Computed values

According to HSE06 on r2SCAN geometries, a Ga atom (bonded to 5 O at 1.83 to 2.06 Å) in amorphous 2:3:1 indium-gallium-zinc oxide (melt-quench model no. 3, without defects) (remark: such values missed their lab check; a learned potential made the glass) has a quadrupole coupling C_Q of ⁷¹Ga of 8.6 MHz.
At the PBEsol on HSE06+D3(BJ) geometries level, an O vacancy (charge +2; 1.5 Å into the amorphous HfO2 from the interface; nearest its centre are O at 1.4 Å, O at 2.0 Å and Hf at 2.0 Å) in a stack of a-HfO2/ML-WSe2 (remark: atoms' shifts narrowly missed their lab check; one small model of the interface; includes a wider rearrangement of the stack) shows an initial-state O 1s binding-energy shift caused by the defect (one atom 1.4 Å from the defect's centre) of 0.10 eV, an initial-state O 1s binding-energy shift caused by the defect (one atom 2.0 Å from the defect's centre) of 1.52 eV, an initial-state Hf 4f binding-energy shift caused by the defect (one atom 2.0 Å from the defect's centre) of 0.11 eV, an initial-state Hf 4f binding-energy shift caused by the defect (one atom 2.1 Å from the defect's centre) of 0.07 eV, an initial-state O 1s binding-energy shift caused by the defect (one atom 2.2 Å from the defect's centre) of 0.64 eV and an initial-state Hf 4f binding-energy shift caused by the defect (one atom 2.4 Å from the defect's centre) of 0.49 eV.
At the rev-vdW-DF2 level, the band of the rock of CH3 bonded to C (the highest in wavenumber of 3 such; one mode per cell) at the reacting site after the step O-SiMe3* + AlMe2(OiPr) → O-AlMe(OiPr)* + SiMe4 (earlier: SiMe3(NMe2) binds at O-H and loses NMe2 as HNMe2) on (101) surface of α-cristobalite SiO2 with 4.9 Q³ silanols/nm² (in-plane cell area of 1.6 nm²) (remark: such values missed their lab check in r2SCAN+rVV10; the product may have lower forms) shows a harmonic wavenumber of 1160 cm-1.
According to HSE, substitutional Cl on the O site in amorphous In-Ga-O (In:Ga = 1:1) (O site originally coordinated by Ga (1.83 Å) and two In (2.09 and 2.10 Å)) (remark: a learned potential made the glass; not checked against measurements; one site in one model; includes a lasting rearrangement of the glass) has a Fermi level, counted upwards from the conduction band minimum, at which the ion takes two electrons and parts into a neutral O vacancy and a distant ion (charge +1) of 0.83 eV.
At the binary-encounter-Bethe (BEB) theory on G0W0 levels//ωB97X-D3(BJ) level, gaseous SnF(NH2)3 (name: triamidofluorotin) (remark: not checked against measurements) shows an electron energy at the peak of the ionization cross section of 81 eV.
At the r²SCAN level, the 14 O atoms (those within 4 Å of the defect) at an O vacancy (charge 0; the missing O was bonded to 1 In, 2 Ga and 1 Zn; nearest metals Ga at 1.8 Å, In at 1.8 Å, Zn at 2.5 Å, Ga at 2.5 Å and Ga at 3.5 Å) in amorphous 3:2:1 indium-gallium-zinc oxide (remark: not checked against measurements; a learned potential made the glass) shows a mean initial-state O 1s binding-energy shift (relative to the same atoms without the defect) of 0.11 eV.
At the HSE06 on r2SCAN geometries level, an ordered alloy with Si substituting for 1 of 8 Ga atoms in gallium mononitride (space group P63mc, hexagonal) (wurtzite-type, uncharged Ga7SiN8 cell in space group P3m1, [0001] tensile loading with all other stresses relaxed to zero) (remark: on a coarse k-mesh that may miss the band edges) shows a band gap (from the highest filled to the lowest empty level, so zero if the guest adds carriers, at r2SCAN's highest stress) of 0.00 eV.
According to rev-vdW-DF2, a 3-atom Mn cluster on monolayer 1T-HfS2 (unreacted with the surface) (remark: the same calculation in r2SCAN+rVV10 missed its lab check; its magnetic state differs between methods; the flat form isn't level) has an energy of the heaped or upright form less the flat-lying form of 0.50 eV.
At the DD-PBE0 on HSE06 geometries level, F on O's site next to Ti on Hf's site in monoclinic HfO2 (space group P21/c) (charge -1, spin 1, on the O site with 3 Hf at a mean 2.08 Å, about C1 symmetry, nucleus: Hf with 7 O at 2.07 to 2.27 Å, 3.31 Å from the atom with the most spin) (remark: hardly checked against measurements for such a metal; the isotropic part lacks core polarization) shows an isotropic ¹⁷⁷Hf hyperfine coupling a of 3.04 MHz and an axial ¹⁷⁷Hf hyperfine coupling b (A∥ = a + 2b) of -0.05 MHz.
At the HSE level, the complex formed by a substitutional F impurity at the C site and a substitutional vanadium impurity at the Si site in 4H-carborundum (space group P63mc, hexagonal) (4H polytype, charge 0, spin 1, on the hexagonal site of Si and the quasi-cubic site of C, about Cs symmetry, nucleus: F with 1 Si at 1.65 Å and 1 V at 1.95 Å, part of the defect, 1.95 Å from the atom with the most spin) (remark: rough, as it's sensitive to the k-mesh; in a test radical the isotropic part was over 25% off the all-electron value) shows a principal ¹⁹F hyperfine value (smallest in size) of -16.8 MHz, a principal ¹⁹F hyperfine value (middle in size) of -18.3 MHz, a principal ¹⁹F hyperfine value (largest in size) of 21.8 MHz and a core-polarization part of the isotropic ¹⁹F hyperfine coupling of -7.53 MHz.
According to r2SCAN+rVV10//rev-vdW-DF2, the reaction Ru(chd)(CO)3* → Ru(CO)3* + chd* on Al/Ru-terminated RuAl(110) (chd: 1,3-cyclohexadiene) (remark: this method puts whole depositions too far uphill; the slab's lower magnetic state isn't used) has a reaction energy (each species adsorbed separately) of -0.51 eV.
At the LC-ωPBE-D3(BJ)/SMD//B3LYP-D4 level, the aqueous cleavage of the In-O bond of In(OH)2(H2O)-OGa(OH)2(H2O) (a cluster model of an oxide of In, Ga, Zn or Sn, such as IGZO or ITO) by HF with H3O⁺ (3 more waters included explicitly, 1 mol dm⁻³ etchant with its components already associated, metal first takes up the new ligand) (remark: this method missed its lab check; the change with temperature is unreliable; the metal has fewer neighbors than in many solids, so may react far more easily than its film; the metal may hold too few waters; ωB97M-V's barriers on metals are below measured ones; forms with a further bridge, which can be much lower, were left out) shows a log10 of the Eyring rate per bond in s⁻¹ (80 °C, 1 mol/L of preassociated etchant) of 5.6.
At the rev-vdW-DF2 level, an ordered monolayer of the carboxylic acid C13H23F3O2 (R-COOH → RCOO* + ½ H2, R = 12,12,12-trifluorododecyl) on clean copper (100) surface (grafting density 4.51 molecules/nm², 2 per simulation cell) (remark: not checked against measurements) shows a reaction energy per molecule (from the uncoated surface and the gas, negative if favourable) of -1.86 eV, a reaction energy per area (from the uncoated surface and the gas, negative if favourable) of -8.4 eV/nm² and a work function of the uncoated surface of 4.81 eV.
According to ωB97X-D3(BJ), the gas-phase protolysis TiCl4 + CH3C(O)OH → Ti(CH3C(O)O)Cl3 + HCl has a Ti-O distance (new bond in the first product) of 1.99 Å, a Ti-O Mayer bond order (new bond in the first product) of 1.22, a Hirshfeld charge on the Ti in the first product of 0.47 e, a H-Cl distance (new bond in the second product) of 1.28 Å and a H-Cl Mayer bond order (new bond in the second product) of 0.99.
At the PBE0-D3(BJ)//ωB97X-D3(BJ) level, the reactant complex of the gas-phase protolysis Hf(N(CH3)2)4 + (CH3)3CNH2 → Hf((CH3)3CNH)(N(CH3)2)3 + HN(CH3)2 (calculated as a singlet) (remark: not checked against measurements) shows an enthalpy at 298 K relative to the separated reactants of -51.3 kJ/mol.
According to r²SCAN, a near-interface V_Ga at Al2O3/In0.5Ga0.5As(110) (5.0 Å into the In0.5Ga0.5As from interface 1, the upper (110) face of In0.5Ga0.5As against Al2O3, site bonded to 4 As) (remark: one site in one model; one charge is only metastable; the defect moves or rebonds away from this site; not converged with the cell's size; the same calculation in HSE06 missed its lab check) has a transition level above valence band of In0.5Ga0.5As (+1/0) of 0.43 eV and a transition level above valence band of In0.5Ga0.5As (0/-1) of 0.33 eV.
At the HSE06 on r2SCAN geometries level, fluorine interstitial at the Sb-core 30-degree Shockley partial in gallium(III) antimonide (space group F-43m, cubic) (Burgers vector 1/6⟨112⟩, line along ⟨110⟩, glide plane (111), core structure: glide set, with its core atoms paired along the line, one defect per 17.3 Å of line) (remark: not checked against measurements; an electronic state is unsure) shows a most stable charge state (at the core, Fermi level at mid-gap) of -1 e, a most stable charge state (in the bulk, Fermi level at mid-gap) of -1 e and a transition level above the bulk valence band (+1/-1, in the bulk) of 0.14 eV.
According to harmonic transition-state theory on RPBE//rev-vdW-DF2, the reaction Ru(EtCp)(dmpd)* → Ru(CH3C(CH)CHC(CH2)CH3)(EtCp)* + H* on Ru(10-15) (dmpd: 2,4-dimethylpentadienyl) (remark: an adsorbate's ring lies on the surface, and has nearly left its metal) has a log10 of the backward rate constant in s⁻¹ (300 °C, per site at unit coverages) of 0.1.
According to LC-ωPBE-D3(BJ)/SMD//B3LYP-D4, Si–Si bond scission by OH⁻ in water for the silicon model cluster SiH(SiH3)F–SiH3 (explicit solvation by 3 further H2O, 1 mol dm⁻³ etchant, by an associative mechanism) (remark: this method missed its lab check; the change with temperature is unreliable) has a log10 of the Eyring rate per bond in s⁻¹ (80 °C, 1 mol/L of etchant) of 6.5.
According to RPBE on r2SCAN geometries, a substitutional Os impurity at the Ru site (Os_Ru) in RuTi (space group Pm-3m, cubic) (remark: not checked against measurements) has a solution energy (against bulk Os and bulk Ru) of 0.10 eV.
At the r²SCAN level, an O atom (bonded to 1 Ga and 3 Zn; 3.68 Å from the defect) at an O vacancy (charge 0; the missing O was bonded to 2 In and 2 Zn; nearest metals In at 1.8 Å, In at 1.9 Å, Zn at 2.0 Å, Zn at 2.6 Å and Ga at 3.7 Å) in amorphous 5:1:6 indium-gallium-zinc oxide (remark: such values missed their lab check; a learned potential made the glass) shows a quadrupole coupling C_Q of ¹⁷O of -1.81 MHz and a field-gradient asymmetry η of 0.21.
At the r²SCAN level, In at the Cu(111)/N-terminated wurtzite AlN(000-1) coincidence interface (areal solute density 1/0.72 nm⁻², commensurate 13:9 surface cells, θ = 13.9°, ε(AlN) = -2.2%, -2.2%) (remark: not checked against measurements; an idealized interface, with no sites tried inside the AlN; the cell's two interfaces act on each other across the thin layer) shows a segregation energy from a substitutional site in bulk Cu (negative if bound) (most stable site) of -1.00 eV.
According to r2SCAN+rVV10//rev-vdW-DF2, SiI2 adsorbed on Si-terminated Mo3Si(110) precovered with 14.8 N per nm² (1.35 nm² cell) (remark: the same calculation in rev-vdW-DF2 missed its lab check on clean surfaces; the surface itself rearranges; the layer rearranges into a lower form than its reference; an adsorbed state may be short-lived; the layer has a lower arrangement that the search missed; may include a further rebuilding of the surface) has a change in adsorption energy from the clean surface (positive if weaker) of 2.12 eV.
According to r2SCAN+rVV10//rev-vdW-DF2, the reaction cyclo[CCHCHCHCH]* → CHCHCHCHC* on Al/Cu-terminated η2-CuAl(001) (axes b < c < a) (remark: the same calculation in rev-vdW-DF2 missed its lab check) has an activation barrier from the adsorbed reactant of 2.50 eV.
At the r2SCAN+rVV10 level, the band of the bend of NH bonded to two Mo and N (the higher in wavenumber of 2 such; one mode per cell) at the reacting site after the step N2H4 → NHNH2* + H* (N2H4 dissociates at a bond to H) on Mo(110), with half a layer of O in threefold hollows (2×1) (1.1 nm² cell) (remark: not checked against measurements; the product may have lower forms) shows an infrared intensity (per cell, field normal to the surface) of 0.0 km/mol.
According to RPBE ΔSCF on r2SCAN+rVV10 geometries, a W atom (in F5W; bonded to 5 F, and to Ir of the surface) of the adsorbed product of the step WF6 → WF5* + F* on bare Ir(111) surface (adsorption density 0.98 nm⁻²) (remark: its lab check passed, but had no case like this; its calibration, in a metal, may not carry over; the product may have lower forms; less sure for a transition metal in a compound) has a core-level W 4f7/2 binding energy (from the Fermi level, calibrated to one measured line) of 34.02 eV.
At the HSE06 at r2SCAN's lattice level, interstitial N in zinc-blende GaAs (space group F-43m) (charge +1, Cs symmetry, local vibrational mode: the 3rd highest of 3) (remark: the structure may be metastable in r2SCAN; may lie within the host's longitudinal optical band) shows a harmonic wavenumber (64-site cell, one k-point) of 302 cm-1.
According to ωB97M-V/SMD//B3LYP-D4, hydrolysis of the Si–N bond in the silicon nitride cluster model Si(NH2)3-NH2 by water in aqueous solution (A-type (associative) path, +1 explicit H2O, neat water) (remark: this method missed its lab check; the change with temperature is unreliable; ωB97M-V's Si-N barriers are far below those from measured etch rates) has a Gibbs energy barrier at 80 °C (largest rise from the reactants or any minimum reached first) of 97.8 kJ/mol, a log10 of the Eyring rate per bond in s⁻¹ (80 °C, in pure water) of -1.6, a Gibbs energy barrier at 160 °C (largest rise from the reactants or any minimum reached first) of 109.8 kJ/mol and a log10 of the Eyring rate per bond in s⁻¹ (160 °C, in pure water) of -0.3.
According to transition-state theory on r2SCAN+rVV10, the reaction SiH4 → SiH3* + H* (dissociative adsorption) on bare α-Al2O3(0001) (1.37 nm² cell) (remark: this method missed its lab check on barriers; other bonds change too) has a log10 of the rate of crossing the barrier in s⁻¹ (from the gas at 1 Torr, per free site, 100 °C) of 4.4, a log10 of the rate of crossing the barrier in s⁻¹ (from the gas at 1 Torr, per free site, 200 °C) of 3.9, a log10 of the rate of crossing the barrier in s⁻¹ (from the gas at 1 Torr, per free site, 300 °C) of 3.5, a log10 of the rate of crossing the barrier in s⁻¹ (from the gas at 1 Torr, per free site, 400 °C) of 3.3, a log10 of the rate constant of crossing the barrier in s⁻¹ (from the adsorbed state, 100 °C) of 7.5 and a log10 of the rate constant of crossing the barrier in s⁻¹ (from the adsorbed state, 200 °C) of 8.4.
At the ωB97M-V//r2SCAN+rVV10 level, the reaction TiCl3* → TiCl2* + Cl* (further dissociation; following TiCl4 → TiCl3* + Cl*; the grafted Ti is bonded to two O of the surface) on bare monoclinic ZrO2(-111) (A = 1.33 nm² per surface cell) (remark: not checked against measurements) shows a reaction energy of -0.16 eV.
According to ωB97M-V//ωB97X-D3(BJ), the reactant adduct in the vapor-phase protolysis step In(OH)Cl2 + H2O → In(OH)2Cl + HCl (calculated as a singlet) (remark: not checked against measurements) has an enthalpy at 298 K relative to the separated reactants of -77.9 kJ/mol.
According to r2SCAN+rVV10, a parallel bilayer of CdI2-type PbCl2 with its upper layer shifted 1/6 of the cell's long diagonal from AbC CaB stacking (bottom-up stacking notation with anions in capitals, the AbC AbC registry lies at 1/3) (remark: not checked against measurements) has an energy relative to AbC AbC stacking of 55.15 meV per unit cell and an interlayer spacing between the facing atomic planes of 3.351 Å.